crystal, symmetry, system, method, remark, result
Ta, Im-3m, "free-standing 1.09 nm diameter [110] nanowire, 24 atoms per repeat", r²SCAN, "magnetic here, unlike the bulk, perhaps spuriously; functionals differ widely on its moments", "g(EF), electronic density of states per atom at the Fermi level 0.914 states/(eV atom)"
MoSi₂ (molybdenum silicide), I4/mmm, "freestanding NW (wire axis ∥ [100], D = 1.65 nm), 51 atoms/cell, cell formula Mo₁₇Si₃₄", PBEsol on rescaled r2SCAN geometries, "functionals differ widely on its moments; its moments gain little, and may vanish with more k-points", "g(EF), electronic density of states per atom at the Fermi level 0.429 states/(eV atom)"
Al-Y compound Al₂Y, Fd3̄m, "vacancies created by randomly removing Al atoms, 9% of Al sites, equivalent to 5.9 per 100 total lattice sites", PBEsol, -, "g(EF), electronic density of states per atom at the Fermi level 0.67 states/(eV atom)"
Ir-Al compound IrAl, Pm3̄m, "freestanding NW (wire axis ∥ [110], D = 1.84 nm), 84 atoms/cell, cell formula Al₄₂Ir₄₂", r²SCAN, -, "g(EF), electronic density of states per atom at the Fermi level 0.284 states/(eV atom)"
NiSi₂ (nickel silicide), Fm3̄m, "suspended (111)-oriented film, 1.24 nm in thickness,, 12-atomic-layer slab, Si-terminated on both sides, unrelaxed spacing of 0.78 Å to the subsurface Ni layer, ordered O adlayer of 8 atoms/nm² on the top surface", PBEsol on rescaled r2SCAN geometries, -, Fermi-level DOS normalized per conductor atom 0.306 states/(eV atom)
Mo₂N (molybdenum nitride), I4₁/amd, "vacancies created by randomly removing N atoms, 9% of N sites, equivalent to 3.1 per 100 total lattice sites", PBEsol, "the perfect host distorts too; even the perfect host changes shape in PBEsol, so it may not keep this structure", "g(EF), electronic density of states per atom at the Fermi level 0.57 states/(eV atom)"
TiC (titanium carbide), Fm3̄m, "randomly distributed Si_Ti substitutional defects, 24% of Ti sites, equivalent to 12.0 per 100 total lattice sites", PBEsol, -, "g(EF), electronic density of states per atom at the Fermi level 0.17 states/(eV atom)"
Mo, Im3̄m, "B atoms randomly occupying interstitial sites, 12.0 for every 100 atomic sites of the perfect crystal", r2SCAN on PBEsol geometries, -, "g(EF), electronic density of states per atom at the Fermi level 0.62 states/(eV atom)"